{"compound": "Cu2ZnGeTe4", "space_group": "I-4", "system": "+0.5% uniaxial strain along [001]", "method": "vdW-DF", "E_strain [meV/atom]": 0.075, "uniaxial stress (+ tensile, − compressive) [GPa]": 0.156}
{"compound": "yttrium nickel germanide Y6NiGe2", "space_group": "P-62m, No. 189", "system": "+2% biaxial strain in the (10-10) plane", "method": "PET-OMAD-S (machine-learned potential)", "E_strain [meV/atom]": 5.296, "mean in-plane stress σ∥ (positive = tensile) [GPa]": 1.704}
{"compound": "In7P3As3Sb", "space_group": "Imm2", "system": "+3.38% shear strain between [100] and [001]", "method": "DFT (r2SCAN)", "E_strain [meV/atom]": 3.893, "shearing stress [GPa]": 1.308}
{"compound": "ordered Ir2Te1.25S1.75", "space_group": "P1, No. 1", "system": "-2.4% biaxial strain in the (001) plane", "method": "PET-MAD-S 1.6 (machine-learned potential)", "E_strain [meV/atom]": 20.99, "mean in-plane stress σ∥ (positive = tensile) [GPa]": -7.712}
{"compound": "HfRh5 intermetallic", "space_group": "Cmmm, No. 65", "system": "-1% biaxial strain in the (001) plane", "method": "PET-OMAD-S (machine-learned potential)", "E_strain [meV/atom]": 3.346, "mean in-plane stress σ∥ (positive = tensile) [GPa]": -3.784}
{"compound": "orthoenstatite-type MgGeO3", "system": "-2.25% biaxial strain in the (001) plane, other dimensions held", "method": "rigid-ion Morse (force field)", "E_strain [meV/atom]": 7.424, "mean in-plane stress σ∥ (positive = tensile) [GPa]": -4.848}
{"compound": "barium copper oxide BaCuO2", "space_group": "Cmmm, No. 65", "system": "+1.6% uniaxial strain along [010]", "method": "PET-MAD-S 1.6 (machine-learned potential)", "E_strain [meV/atom]": 2.629, "uniaxial stress (+ tensile, − compressive) [GPa]": 3.420}
{"compound": "M'-YTaO4", "space_group": "P2/c, No. 13", "system": "+1.2% shear strain between [100] and [010]", "method": "MACE-MPA-0+D3(BJ) (machine-learned potential)", "E_strain [meV/atom]": 0.355, "shearing stress [GPa]": 0.765}